{"formula": "Hg2AsCl", "sg": "Pmma", "xc": "r2SCAN+rVV10", "average Bader volume of Hg [Å3]": 27.4, "average Bader volume of As [Å3]": 26.5, "average Bader volume of Cl [Å3]": 29.7}